We ran r2SCAN+rVV10 on ZrSnTe3 in Pnma and found that its electron DOS mass mde is 2.0 m₀, its effective density of states for electrons at room temperature is 7.3e+19 cm⁻³, its splitting between the lowest and second-lowest conduction bands is 0.00 eV, its effective mass (holes) is 0.87 m₀, its hole density-of-states effective mass is 2.2 m₀ and its effective DOS Nv (T = 300 K) is 8.1e+19 cm⁻³.
We ran r2SCAN+rVV10 on Ba6Bi3P in P2_1/c and found that its electron DOS mass mde is 0.20 m₀, its effective density of states for electrons at room temperature is 2.2e+18 cm⁻³, its splitting between the lowest and second-lowest conduction bands is 0.62 eV, its effective mass (holes) is 2.9 m₀, its hole density-of-states effective mass is 5.4 m₀ and its effective DOS Nv (T = 300 K) is 3.1e+20 cm⁻³.
When Rb2VO(P2O7) in P2_12_12_1 is calculated with r2SCAN+U, the electron DOS mass mde is 15 m₀, the effective density of states for electrons at room temperature is 1.5e+21 cm⁻³, the separation between the lowest conduction band and the next one of the same spin is 0.00 eV, the energy separation to the opposite-spin conduction band minimum is 0.71 eV, the effective mass (holes) is 28 m₀ and the hole density-of-states effective mass is 11 m₀.
When Cs3Cd2InBr8 in P-3m1 is calculated with r2SCAN+rVV10, the electron DOS mass mde is 0.64 m₀, the effective density of states for electrons at room temperature is 1.3e+19 cm⁻³, the splitting between the lowest and second-lowest conduction bands is 0.99 eV, the effective mass (holes) is 1.5 m₀, the hole density-of-states effective mass is 2.5 m₀ and the effective DOS Nv (T = 300 K) is 9.8e+19 cm⁻³.
When Tl2Ce2US6 in C2/m is calculated with r2SCAN+rVV10, the electron DOS mass mde is 12 m₀, the effective density of states for electrons at room temperature is 1.1e+21 cm⁻³, the separation between the lowest conduction band and the next one of the same spin is 0.21 eV, the hole density-of-states effective mass is 23 m₀, the effective DOS Nv (T = 300 K) is 2.8e+21 cm⁻³ and the energy separation to the next valence band of the same spin is 0.01 eV.
When Li2PbPuCl8 in P-1 is calculated with r2SCAN+rVV10, the electron DOS mass mde is 18 m₀, the effective density of states for electrons at room temperature is 1.9e+21 cm⁻³, the separation between the lowest conduction band and the next one of the same spin is 0.34 eV, the energy separation to the opposite-spin conduction band minimum is 1.04 eV, the effective mass (holes) is 1.7 m₀ and the hole density-of-states effective mass is 2.0 m₀.
We ran r2SCAN+U on Pb3Fe2F12 in P-1 and found that its electron DOS mass mde is 23 m₀, its effective density of states for electrons at room temperature is 2.8e+21 cm⁻³, its separation between the lowest conduction band and the next one of the same spin is 0.00 eV, its energy separation to the opposite-spin conduction band minimum is 0.03 eV, its effective mass (holes) is 8.0 m₀ and its hole density-of-states effective mass is 7.6 m₀.
When BaAu2SnS4 in C2221 is calculated with r2SCAN+rVV10, the electron DOS mass mde is 0.39 m₀, the effective density of states for electrons at room temperature is 6.1e+18 cm⁻³, the splitting between the lowest and second-lowest conduction bands is 0.64 eV, the effective mass (holes) is 0.52 m₀, the hole density-of-states effective mass is 0.54 m₀ and the effective DOS Nv (T = 300 K) is 1e+19 cm⁻³.
We ran DFT-r2SCAN on LaY(AsO4)2 in I-4 and found that its electron DOS mass mde is 0.63 m₀, its effective density of states for electrons at room temperature is 1.2e+19 cm⁻³, its splitting between the lowest and second-lowest conduction bands is 0.96 eV, its effective mass (holes) is 4.2 m₀, its hole density-of-states effective mass is 6.9 m₀ and its effective DOS Nv (T = 300 K) is 4.6e+20 cm⁻³.
We ran r2SCAN+rVV10 on C32H26CoF6N2O6 in P-1 and found that its electron DOS mass mde is 8.1 m₀, its effective density of states for electrons at room temperature is 5.8e+20 cm⁻³, its separation between the lowest conduction band and the next one of the same spin is 0.11 eV, its energy separation to the opposite-spin conduction band minimum is 0.17 eV, its hole density-of-states effective mass is 13 m₀ and its effective DOS Nv (T = 300 K) is 1.2e+21 cm⁻³.
We ran DFT-r2SCAN on MgAuO2 in P-1 and found that its electron DOS mass mde is 1.6 m₀, its effective density of states for electrons at room temperature is 5e+19 cm⁻³, its splitting between the lowest and second-lowest conduction bands is 2.27 eV, its effective mass (holes) is 0.64 m₀, its hole density-of-states effective mass is 0.96 m₀ and its effective DOS Nv (T = 300 K) is 2.4e+19 cm⁻³.
When K6H5Cl in C2/m is calculated with DFT-r2SCAN, the electron DOS mass mde is 2.1 m₀, the effective density of states for electrons at room temperature is 7.6e+19 cm⁻³, the splitting between the lowest and second-lowest conduction bands is 0.30 eV, the effective mass (holes) is 5.2 m₀, the hole density-of-states effective mass is 11 m₀ and the effective DOS Nv (T = 300 K) is 9.7e+20 cm⁻³.
We ran DFT-r2SCAN on LiAmW2O8 in P2/c and found that its electron DOS mass mde is 2.7 m₀, its effective density of states for electrons at room temperature is 1.1e+20 cm⁻³, its separation between the lowest conduction band and the next one of the same spin is 0.14 eV, its energy separation to the opposite-spin conduction band minimum is 1.41 eV, its effective mass (holes) is 15 m₀ and its hole density-of-states effective mass is 7.1 m₀.
We ran r2SCAN+U+rVV10 on Cs6VCl8 in Fm-3m and found that its electron DOS mass mde is 0.39 m₀, its effective density of states for electrons at room temperature is 6e+18 cm⁻³, its separation between the lowest conduction band and the next one of the same spin is 0.97 eV, its energy separation to the opposite-spin conduction band minimum is 0.07 eV, its effective mass (holes) is 23 m₀ and its hole density-of-states effective mass is 15 m₀.
When Cu2MgSiSeS3 in Cm is calculated with DFT-r2SCAN, the electron DOS mass mde is 0.26 m₀, the effective density of states for electrons at room temperature is 3.4e+18 cm⁻³, the splitting between the lowest and second-lowest conduction bands is 0.29 eV, the effective mass (holes) is 1.2 m₀, the hole density-of-states effective mass is 1.9 m₀ and the effective DOS Nv (T = 300 K) is 6.8e+19 cm⁻³.
When C9H27Si3Sn in R32 is calculated with r2SCAN+rVV10, the electron DOS mass mde is 1.1 m₀, the effective density of states for electrons at room temperature is 2.8e+19 cm⁻³, the splitting between the lowest and second-lowest conduction bands is 0.35 eV, the effective mass (holes) is 4.0 m₀, the hole density-of-states effective mass is 5.6 m₀ and the effective DOS Nv (T = 300 K) is 3.3e+20 cm⁻³.
We ran r2SCAN+rVV10 on C38H30CuN4O4 in P-1 and found that its electron DOS mass mde is 8.5 m₀, its effective density of states for electrons at room temperature is 6.2e+20 cm⁻³, its separation between the lowest conduction band and the next one of the same spin is 0.38 eV, its energy separation to the opposite-spin conduction band minimum is 0.37 eV, its effective mass (holes) is 24 m₀ and its hole density-of-states effective mass is 9.1 m₀.
When Ac2IF5 in Immm is calculated with DFT-r2SCAN, the electron DOS mass mde is 0.39 m₀, the effective density of states for electrons at room temperature is 6.1e+18 cm⁻³, the splitting between the lowest and second-lowest conduction bands is 0.93 eV, the effective mass (holes) is 1.4 m₀, the hole density-of-states effective mass is 5.0 m₀ and the effective DOS Nv (T = 300 K) is 2.8e+20 cm⁻³.
When FrCr(CO3)2 in R-3 is calculated with r2SCAN+U, the electron DOS mass mde is 6.6 m₀, the effective density of states for electrons at room temperature is 4.3e+20 cm⁻³, the separation between the lowest conduction band and the next one of the same spin is 0.37 eV, the energy separation to the opposite-spin conduction band minimum is 0.70 eV, the effective mass (holes) is 6.1 m₀ and the hole density-of-states effective mass is 12 m₀.
We ran DFT-r2SCAN on NaCdAlF6 in Pnma and found that its electron DOS mass mde is 0.69 m₀, its effective density of states for electrons at room temperature is 1.5e+19 cm⁻³, its splitting between the lowest and second-lowest conduction bands is 0.47 eV, its effective mass (holes) is 23 m₀, its hole density-of-states effective mass is 22 m₀ and its effective DOS Nv (T = 300 K) is 2.5e+21 cm⁻³.
When α-lithium hexafluoroaluminate is calculated with DFT-r2SCAN, the electron DOS mass mde is 0.70 m₀, the effective density of states for electrons at room temperature is 1.5e+19 cm⁻³, the splitting between the lowest and second-lowest conduction bands is 1.23 eV, the effective mass (holes) is 7.5 m₀, the hole density-of-states effective mass is 7.0 m₀ and the effective DOS Nv (T = 300 K) is 4.7e+20 cm⁻³.
We ran DFT-r2SCAN on CaHfGe2O7 in C2 and found that its electron DOS mass mde is 0.46 m₀, its effective density of states for electrons at room temperature is 7.9e+18 cm⁻³, its splitting between the lowest and second-lowest conduction bands is 1.41 eV, its effective mass (holes) is 3.1 m₀, its hole density-of-states effective mass is 4.3 m₀ and its effective DOS Nv (T = 300 K) is 2.2e+20 cm⁻³.
We ran DFT-r2SCAN on gadolinium iodate (Gd(IO3)3) in P2_1/c and found that its electron DOS mass mde is 5.8 m₀, its effective density of states for electrons at room temperature is 3.5e+20 cm⁻³, its separation between the lowest conduction band and the next one of the same spin is 0.00 eV, its energy separation to the opposite-spin conduction band minimum is 0.02 eV, its effective mass (holes) is 3.2 m₀ and its hole density-of-states effective mass is 2.1 m₀.
We ran r2SCAN+rVV10 on yttrium(III) telluride (Y2Te3) in R-3m and found that its electron DOS mass mde is 1.5 m₀, its effective density of states for electrons at room temperature is 4.4e+19 cm⁻³, its splitting between the lowest and second-lowest conduction bands is 1.00 eV, its effective mass (holes) is 0.64 m₀, its hole density-of-states effective mass is 1.7 m₀ and its effective DOS Nv (T = 300 K) is 5.6e+19 cm⁻³.